DFT-r2SCAN predicts that Os2Al3-type Ru2Al3(110) roughened by a half-monolayer strip of its own atoms between two straight steps (step-step distance approx. 14.3 Å, in-plane cell area 124 Å²) (remark: not checked against measurements) has a fraction of reflected electrons with conserved in-plane wavevector of 0.46 and a probability of electron reflection into another band of 0.45. DFT-r2SCAN gives L12 Al3Lu(111) roughened by a half-monolayer strip of its own atoms between two straight steps (step-step distance approx. 15.3 Å, in-plane cell area 180 Å²) (remark: not checked against measurements) a fraction of reflected electrons with conserved in-plane wavevector of 0.35 and a probability of electron reflection into another band of 0.35. DFT-r2SCAN gives Al-terminated CsCl-type NiAl(100) with one surface Al vacancy per cell (131 Å² surface cell) (remark: not checked against measurements) a fraction of reflected electrons with conserved in-plane wavevector of 0.84 and a probability of electron reflection into another band of 0.02. DFT-r2SCAN gives bcc Mo(211) under a thin melt-quenched Ta layer (25×10¹⁴ atoms/cm² in the layer, 2-sample average, 146 Å² lateral cell) (remark: not checked against measurements; a learned potential made the layer; so thin a layer can crystallize, which makes the result depend on the cell) a fraction of reflected electrons with conserved in-plane wavevector of 0.43 and a probability of electron reflection into another band of 0.38. DFT-r2SCAN gives H deposited randomly on bcc Mo(211) to an areal density of 8.2 atoms nm⁻² and annealed (arithmetic mean, n = 2 samples, simulation cell 146 Å² in area) (remark: not checked against measurements) a fraction of reflected electrons with conserved in-plane wavevector of 0.62 and a probability of electron reflection into another band of 0.31. DFT-r2SCAN predicts that MnP-type RhSi(010) roughened by a half-monolayer strip of its own atoms between two straight steps (step-step distance approx. 12.8 Å, in-plane cell area 142 Å²) (remark: not checked against measurements) has a fraction of reflected electrons with conserved in-plane wavevector of 0.57 and a probability of electron reflection into another band of 0.53. DFT-r2SCAN predicts that CsCl-type RuAl(110) + 1 adsorbed F atom per cell (surface area per cell: 101 Å²) (remark: not checked against measurements) has a fraction of reflected electrons with conserved in-plane wavevector of 0.80 and a probability of electron reflection into another band of 0.35. DFT-r2SCAN predicts that Si-terminated fluorite CoSi2(100) under a thin melt-quenched Al2O3 layer (49×10¹⁴ atoms/cm² in the layer, 2-sample average, 113 Å² lateral cell) (remark: not checked against measurements; a learned potential made the layer; the bare face reconstructs in this cell) has a fraction of reflected electrons with conserved in-plane wavevector of 0.50 and a probability of electron reflection into another band of 0.43. DFT-r2SCAN gives Al-terminated C2/m CuAl(001) with one adsorbed F atom per cell (cut with its top layer 0.22 Å above the next (Al) layer, termination variant 1, 146 Å² surface cell, cell with β = 125°) (remark: not checked against measurements; the bare face reconstructs in this cell) a fraction of reflected electrons with conserved in-plane wavevector of 0.60 and a probability of electron reflection into another band of 0.47. DFT-r2SCAN gives D513 Cu2Al3(11-20) under a thin melt-quenched SiO2 layer (layer of 38 atoms per nm², mean of 2 samples, 142 Å² surface cell) (remark: not checked against measurements; a learned potential made the layer; a wider cell would probably scatter more) a fraction of reflected electrons with conserved in-plane wavevector of 0.49 and a probability of electron reflection into another band of 0.28. DFT-r2SCAN predicts that Si-terminated fluorite CoSi2(111) roughened by 0.25 monolayer of its own atoms on random lattice sites (mean (n = 2), as-cut d12 = 0.77 Å from top layer to next (Co) layer, surface cell A = 147 Å²) (remark: not checked against measurements) has a fraction of reflected electrons with conserved in-plane wavevector of 0.32 and a probability of electron reflection into another band of 0.54. DFT-r2SCAN gives Si-terminated MnP-type NiSi(001) with 15.6 O atoms per nm², deposited at random and annealed (mean (n = 2), as-cut d12 = 0.59 Å from top layer to next (Ni) layer, surface cell A = 103 Å²) (remark: not checked against measurements; the bare face reconstructs in this cell) a fraction of reflected electrons with conserved in-plane wavevector of 0.53 and a probability of electron reflection into another band of 0.38. DFT-r2SCAN predicts that fcc Cu(111) under a monolayer of hexagonal BN (surface area per cell: 89 Å²) (remark: not checked against measurements; the layer has no moiré or disorder to scatter from) has a fraction of reflected electrons with conserved in-plane wavevector of 1 and a probability of electron reflection into another band of 0.00. DFT-r2SCAN gives D513 Cu2Al3(11-20) roughened by a half-monolayer strip of its own atoms between two straight steps (step-step distance approx. 14.2 Å, in-plane cell area 142 Å²) (remark: not checked against measurements) a fraction of reflected electrons with conserved in-plane wavevector of 0.56 and a probability of electron reflection into another band of 0.18. DFT-r2SCAN predicts that Pmmn Cu3Al(100) roughened by a half-monolayer strip of its own atoms between two straight steps (steps about 15.4 Å apart, 138 Å² surface cell, with the a axis shorter than b) (remark: not checked against measurements) has a fraction of reflected electrons with conserved in-plane wavevector of 0.38 and a probability of electron reflection into another band of 0.48. DFT-r2SCAN predicts that fcc Ir(110) with one adsorbed C atom per cell (125 Å² surface cell) (remark: not checked against measurements) has a fraction of reflected electrons with conserved in-plane wavevector of 0.77 and a probability of electron reflection into another band of 0.30. DFT-r2SCAN gives fcc Rh(100) with one adsorbed H atom per cell (116 Å² surface cell) (remark: not checked against measurements) a fraction of reflected electrons with conserved in-plane wavevector of 0.93 and a probability of electron reflection into another band of 0.24. DFT-r2SCAN gives MnP-type NiSi(010) capped with a thin melt-quenched Si3N4 layer (49×10¹⁴ atoms/cm² in the layer, 2-sample average, 114 Å² lateral cell) (remark: not checked against measurements; a learned potential made the layer) a fraction of reflected electrons with conserved in-plane wavevector of 0.34 and a probability of electron reflection into another band of 0.61. DFT-r2SCAN predicts that fcc Ir(111) surface covered by a thin IrO2 layer quenched from the melt (41×10¹⁴ atoms/cm² in the layer, 2-sample average, 102 Å² lateral cell) (remark: not checked against measurements; a learned potential made the layer) has a fraction of reflected electrons with conserved in-plane wavevector of 0.28 and a probability of electron reflection into another band of 0.52. DFT-r2SCAN gives D022 Al3Hf(112) with one adsorbed H atom per cell (surface area per cell: 116 Å²) (remark: not checked against measurements) a fraction of reflected electrons with conserved in-plane wavevector of 0.74 and a probability of electron reflection into another band of 0.29. DFT-r2SCAN predicts that hcp Ru(11-20) with a thin TiN capping layer generated by melt-quench (45×10¹⁴ atoms/cm² in the layer, 2-sample average, 80 Å² lateral cell) (remark: not checked against measurements; a learned potential made the layer; so thin a layer can crystallize, which makes the result depend on the cell) has a fraction of reflected electrons with conserved in-plane wavevector of 0.64 and a probability of electron reflection into another band of 0.44. DFT-r2SCAN gives CsCl-type OsAl(110) capped with a thin melt-quenched TiN layer (43×10¹⁴ atoms/cm² in the layer, 2-sample average, 102 Å² lateral cell) (remark: not checked against measurements; a learned potential made the layer; the bare face reconstructs in this cell; so thin a layer can crystallize, which makes the result depend on the cell) a fraction of reflected electrons with conserved in-plane wavevector of 0.65 and a probability of electron reflection into another band of 0.30. DFT-r2SCAN predicts that hcp Ru(10-10) roughened by a half-monolayer strip of its own atoms between two straight steps (cut with its top layer 0.78 Å above the next, steps about 12.8 Å apart, 69 Å² surface cell) (remark: not checked against measurements) has a fraction of reflected electrons with conserved in-plane wavevector of 0.32 and a probability of electron reflection into another band of 0.51. DFT-r2SCAN gives fcc Rh(111) surface covered by a thin TiN layer quenched from the melt (44×10¹⁴ atoms/cm² in the layer, 2-sample average, 100 Å² lateral cell) (remark: not checked against measurements; a learned potential made the layer; so thin a layer can crystallize, which makes the result depend on the cell) a fraction of reflected electrons with conserved in-plane wavevector of 0.43 and a probability of electron reflection into another band of 0.46. DFT-r2SCAN gives P-3m1 Pt2Al3(01-12) with 8.0 O atoms per nm², deposited at random and annealed (arithmetic mean, n = 2 samples, simulation cell 151 Å² in area) (remark: not checked against measurements) a fraction of reflected electrons with conserved in-plane wavevector of 0.44 and a probability of electron reflection into another band of 0.58. DFT-r2SCAN gives Pd/Si-terminated Fe2P-type Pd2Si(0001) with 8.3 O atoms per nm², deposited at random and annealed (mean of 2 samples, cut with its top layer 1.75 Å above the next (Pd/Si) layer, termination variant 1, 145 Å² surface cell) (remark: not checked against measurements) a fraction of reflected electrons with conserved in-plane wavevector of 0.50 and a probability of electron reflection into another band of 0.42.